GGA-PBEsol gives a neutral nickel-site vacancy in ordered Hf0.5Zr0.5Ni2 [F-43m, cubic] (24-atom supercell, referenced to the pure elements) an E_form of 2.64 eV.
OFR2 predicts that a neutral gold-on-nickel antisite defect in NiAu4Cu2 intermetallic [I4/mmm, tetragonal] (28-atom supercell, referenced to the pure elements) (remark: doubtful: it includes the strain energy of another functional's geometry) has an E_form of 0.06 eV.
r2SCAN meta-GGA predicts that arsenic at the sulfur position (next to 1 In, 2 Mg and 1 Sc) in magnesium scandium indium sulfide (MgScInS4) [Imma, orthorhombic] (1 out of 16) has a unit cell dimension a of 7.507 Å, a b-axis lattice constant of 7.647 Å, a lattice parameter c of 10.80 Å, a mean distance between the dopant and its 4 nearest neighbours of 2.677 Å and a volume change per atom of 1.380 %.
GGA-PBEsol predicts that sulfur at the bromine position (3-fold site) in Br2ClK [Cm, monoclinic] (1 out of 16) has a net spin magnetisation per cell of 1 Bohr magnetons and a highest spin magnetic moment among all atomic sites of 0.416 Bohr magnetons.
GGA-PBEsol predicts that gallium at the copper position in copper(I) tetracyanoborate (CuBC4N4) [P-43m, cubic] (1 out of 4) has a net spin magnetisation per cell of 2 Bohr magnetons and a highest spin magnetic moment among all atomic sites of 0.078 Bohr magnetons.
r2SCAN meta-GGA gives a (11-20) film of KZrTe2 (about 8 Å thick (on the ordered crystal's own axes), with Na for the outermost K) a DOS within ~0.2 eV of E_F of 0.564 states/eV per atom.
DFT-LDA predicts that a sheet of ZrSn2SSe5 [Cm] (2 layers) (remark: doubtful) has an ionization potential (IP) of 6.08 eV.
N12 predicts that silicon at the carbon position (next to 3 Ta and 3 Ti) in titanium tantalum aluminum carbide (TiTa5Al2C4) [P-3m1, trigonal] (25% Si doping) has a DOS within ~0.4 eV of E_F of 0.377 states/eV per atom.
GGA-PBEsol predicts that a neutral scandium-on-nickel antisite defect (site 2 of 2) in ScNi2Zn10 intermetallic [P-1, triclinic] (26-atom supercell, referenced to the pure elements) has an E_form of 1.04 eV.
r2SCAN meta-GGA gives IrCo8 intermetallic [I4/mmm, tetragonal] a transverse sound velocity v_t of the polycrystalline aggregate of 3.092 km s⁻¹ and an elastic-constant Debye temperature T_D of 456.6 K.
HSE06 hybrid DFT predicts that the (110) surface of ZrTi3Nb3 [P21/m] (7.7 Å film) has a calculated band-gap energy of 0.00 eV.
r2SCAN meta-GGA predicts that a (001) film of CoNi intermetallic (thickness ≈ 8 Å, indexed as {10-11} in the underlying hexagonal cell, Ir substituted for the outermost Co) has a DOS within ~0.2 eV of E_F of 0.982 states/eV per atom, a spin polarization around the Fermi energy of -67.68 % and a highest spin magnetic moment among all atomic sites of 1.995 Bohr magnetons.
PET-OMAD-S (machine-learned potential) gives CaLaAuZn [F-43m] a K_0 of 57 GPa.
HSE06+D3(BJ) gives silicon at the carbon position in Br2CY2 [R-3m, rhombohedral] (1 out of 7) an energy of substitution of 0.55 eV.
rMS-RPBEl gives a neutral Fe-on-I antisite in K2FeO6I [Fm-3m] (40-atom cell, from the pure elements) (remark: not the ground state; doubtful: it includes the strain energy of another functional's geometry) an E_form of -0.58 eV.
r2SCAN meta-GGA predicts that a (11-20) slab of Co3PdNi2 intermetallic [P-6m2, hexagonal] (7.6 Å thick) has an average nearest-neighbor distance of 2.402 Å, a slab thickness d between the centres of the outermost atoms of 7.108 Å and a smallest interatomic separation of 2.333 Å.
r2SCAN meta-GGA gives Pb3Sn2STe4 [R3m] a unit cell dimension a of 4.492 Å, a lattice parameter c of 55.64 Å, a D_calc of 7.182 g/cm^3, an average nearest-neighbor distance of 3.088 Å and a smallest interatomic separation of 2.936 Å.
MS0 predicts that a neutral lead-on-lithium antisite defect in beta-LiPb [Pm-3m, cubic] (Pb-rich limit, 32-atom supercell) (remark: doubtful: it includes the strain energy of another functional's geometry) has an E_form of 0.42 eV.
MACE-MPA-0 (machine-learned potential) predicts that Fe3Co2Pt4Ni intermetallic [Pmm2, orthorhombic] (remark: without LO-TO splitting) has a highest phonon wavenumber at q = 0 (without LO–TO splitting) of 227 1/cm.
r2SCAN meta-GGA predicts that Nb substituting for Al in FeAl [Pm-3m] (1 in 16) (remark: doubtful: the cells may be in different spin or electronic states, so their differences needn't come from the stated change) has a DOS within ~0.4 eV of E_F of 0.553 states/eV per atom, a spin polarization around the Fermi energy of -42.14 %, a net spin magnetisation per cell of 10.56 Bohr magnetons and a highest spin magnetic moment among all atomic sites of 2.018 Bohr magnetons.
PET-OMAD-S (machine-learned potential) predicts that a neutral N interstitial in Ba6RhSb2 [P31m] (27-atom cell, from the pure elements) has an E_form of -1.30 eV.
DFT-LDA gives iridium at the tin position in strontium stannate (SrSnO3) [Imma, orthorhombic] (1 out of 6) a net spin magnetisation per cell of 1 Bohr magnetons and a highest spin magnetic moment among all atomic sites of 0.574 Bohr magnetons.
HSE06 hybrid DFT predicts that Sc2Pt5Zn intermetallic [Pbam, orthorhombic] has a calculated band-gap energy of 0.00 eV.
PBEsol+DMFT gives a (010) slab of bismuth manganese selenide (BiMnSe3) [P2_1/m, monoclinic] (3.6 Å thick) a maximum long-time d-shell magnetic moment in the paramagnetic phase of 3.568 Bohr magnetons and a max. instantaneous d moment of 3.750 Bohr magnetons.